Computed values

surface-fluorinated α-Al₂O₃(0001), 10.2 F nm⁻², ligand transfer F* + Zn(C2H5)2 → C2H5* + ZnF(C2H5), which hands C2H5 to a top Al atom (originally bonded to 2 O and 2 F), simulation cell with a 1.37 nm² cross-section parallel to the surface by HSE06-D3(BJ)//r²SCAN+rVV10 (remark: r2SCAN+rVV10 missed its lab check on barriers; the starting site has a lower form) -> reaction barrier with respect to the adsorbed reactant 0.04 eV, transition-state energy vs. reactants at infinite separation -0.73 eV, reverse barrier from the adsorbed products 0.05 eV
low-k organosilicate glass (SiCOH) with a 1:1 CH3:Si ratio (Si₂₂C₂₂O₃₃H₆₆ supercell), one Kr atom, most stable site in a single supercell, center 2.41 Å from the nearest unperturbed host atom, shortest guest–host distance d(Kr–H) = 2.82 Å, static by r²SCAN+rVV10 (remark: the glass is a bond-switching model) -> highest harmonic normal-mode frequency of the gas species with the glass network fixed 60 1/cm, 2nd largest harmonic wavenumber of the guest species with the host immobilized 60 1/cm, guest harm. vib. freq. (3rd highest, glass fixed) 50 1/cm
ordered Hf₀.₅Zr₀.₅O₂ in Pc, La–F complex (LaHf–FO), ordered phase of the alloy, minimum-energy defect configuration at each q by DFT (r2SCAN) (remark: not checked against measurements) -> lowest eigenvalue of the elastic dipole tensor in charge state -2, with the Fermi level at the VBM (positive for lattice expansion) 16.0 eV, intermediate principal component of the defect elastic dipole in charge state -2, Fermi energy at the valence-band maximum, positive for a defect that expands the host 24.7 eV, maximum eigenvalue of the elastic dipole tensor P_ij for q = -2 and E_F = E_VBM (positive = expansive) 34.4 eV
AlN(10-10) with NH₂ and H coadsorbed one per site on all first-layer Al and N atoms respectively, band of the symmetric Si-C stretch of CH3 bonded to Si (the higher in wavenumber of 2 such; one mode per cell) at the reacting site after the step N-H* + SiMe3(NMe2) → N-SiMe3* + HNMe2, cell covering 0.9 square nanometres by r²SCAN+rVV10 (remark: not checked against measurements; the product may have lower forms; less sure, as it couples to atoms that were held) -> surface-normal component of the infrared intensity per cell 0.3 km/mol
hydrolytic Si–O bond scission by water alone in aqueous Si(OH)₃-OSn(OH)₃ (a molecular model of tin silicate), extra explicit H2O: 3, medium: pure water, mechanism: associative by ωB97M-V/C-PCM//B3LYP-D4 (remark: this method missed its lab check; the change with temperature is unreliable; the metal has fewer neighbors than in many solids, so may react far more easily than its film; the metal may hold too few waters; forms with a further bridge, which can be much lower, were left out) -> log10 of the Eyring rate constant per bond (s⁻¹) in pure water at 80 °C 3.1, log10 of the Eyring rate constant per bond (s⁻¹) in pure water at 160 °C 4.7
amorphous In-Ga oxide (In:Ga = 2:1), O atom (bonded to 3 In and 1 Ga; 3.27 Å from the defect) at an O vacancy (charge 0; the missing O was bonded to 4 In; nearest metals In at 1.6 Å, In at 2.2 Å, In at 2.2 Å, In at 2.6 Å and In at 3.6 Å) by LAK on r²SCAN geometries (remark: such values missed their lab check; a learned potential made the glass; the sign means little, as η is near 1) -> ¹⁷O quadrupole coupling C_Q (eQV_zz/h) 0.86 MHz
non-crystalline Ga-Zn oxide of metal composition Ga:Zn = 5:1, Ga atom (bonded to 4 O; 3.03 Å from the defect) at interstitial H (charge -1; as a hydroxyl; nearest metals Ga at 2.4 Å, Ga at 2.6 Å, Zn at 2.7 Å, Ga at 3.0 Å and Ga at 3.2 Å) by DFT (r2SCAN) (remark: such values missed their lab check; a learned potential made the glass; metals trap two of the electrons; includes a lasting rearrangement of the glass) -> ⁷¹Ga quadrupole coupling C_Q (eQV_zz/h) -22.4 MHz, η (EFG) 0.46
clean Si(100)-p(2×2) with buckled dimers, band of the Hf-N stretch of N bonded to two C and Hf (mixed with the rock of CH3 bonded to N; symmetric N-C stretch of CH3 bonded to N; the higher in wavenumber of 2 such; one mode per cell) at the reacting site after the step HfCp(NMe2)3 → Hf(C5H5)(NMe2)2* + NMe2*, cell covering 1.2 square nanometres by r²SCAN+rVV10 (remark: not checked against measurements; the product may have lower forms) -> surface-normal component of the infrared intensity per cell 2.6 km/mol
InP in F-43m, perfect screw dislocation, Burgers vector 1/2⟨110⟩, line along ⟨110⟩, core structure: shuffle set, in the middle of a six-membered ring, dipole array with cores 20 Å apart by dielectric-dependent r²SCAN hybrid on r²SCAN geometries (remark: the same calculation in HSE06 missed its lab check) -> highest occupied level relative to the bulk VBM (bulk band gap 1.5 eV) 0.16 eV, energy of the lowest empty state with respect to the top of the bulk valence band, at a bulk energy gap of 1.5 eV 1.28 eV
MoSi₂ in I4/mmm, Re on the Mo site (ReMo) by RPBE on r²SCAN geometries (remark: not checked against measurements; may not be converged with the cell's size) -> solution energy of Re relative to bulk Re and bulk Mo 0.35 eV
α-quartz SiO2 in P3221, Zr on Si's site next to interstitial K, charge +1, atom: O with 1 Si at 1.61 Å, 1 Zr at 1.96 Å and 1 K at 2.96 Å, 2.0 Å from the defect by PBEsol ΔSCF on r²SCAN geometries (remark: such values missed their lab check) -> change in oxygen 1s binding energy from its perfect-crystal value -0.10 eV
dimethylamine adsorbed on clean TaC(100), molecularly adsorbed at 0.78 per nm² by r²SCAN+rVV10 -> shortest N-Ta bond length between adsorbate and surface 2.39 Å, maximum change in C–N bond length upon adsorption 0.022 Å
F occupying an interstitial site under the (110) surface of CsCl-structure RuSi with mixed Ru/Si termination, F in its lowest-energy position at 2.15–4.3 Å depth, 1.4 atoms nm⁻² by rev-vdW-DF2 (remark: this method missed its lab check on pure metals) -> solution energy E_sol of F relative to HF(g) − ½ H₂(g) (E_sol < 0 exothermic) 4.06 eV, ΔE relative to on-surface F 4.97 eV
wurtzite Al₀.₇₅Sc₀.₂₅N doped with Hf (6.25% of cation sites), charge-compensated by cation vacancies (2.08% of cation sites), film orientation (0001), biaxial strain +1%, one Al₃₂Sc₁₂Hf₃N₄₈ SQS, switching path: uniform, via layered hexagonal by DFT (r2SCAN) (remark: not checked against measurements) -> ferroelectric switching barrier 155.8 meV per formula unit, end-point energy difference of the switching path (final minus initial) at fixed dopant arrangement 8.6 meV per formula unit, ½ΔP on switching, c-axis component 95.8 μC/cm2
SiO2 on GaN(1-100), O atom (bonded to 1 Si at 1.60 Å and 1 Ga at 1.83 Å with an angle of 124°; 3.6 Å from the defect's centre; 0.7 Å into the amorphous SiO2 from the interface) at an N vacancy with added 2 H (charge +1; 0.3 Å into the amorphous SiO2 from the interface) in a stack by HSE06 ΔSCF (remark: atoms' shifts narrowly missed their lab check; one small model of the interface; atoms move off their sites; a lower structure may be missing) -> O 1s core-level shift with respect to the mean binding energy in the interior of a-SiO₂ without the defect -0.81 eV
HfO₂ on SiO₂ (both amorphous), O atom (bonded to 1 O at 1.45 Å and 2 Hf at 2.21 to 2.24 Å; 2.8 Å from the defect's centre; 3.0 Å into the amorphous HfO2 from the interface) at interstitial O (charge +2; 1.8 Å into the amorphous HfO2 from the interface) in a stack by HSE06 ΔSCF (remark: atoms' shifts narrowly missed their lab check; one small model of the interface; includes a wider rearrangement of the stack; atoms move off their sites) -> O 1s core-level shift with respect to the mean binding energy in the interior of a-HfO₂ without the defect 3.39 eV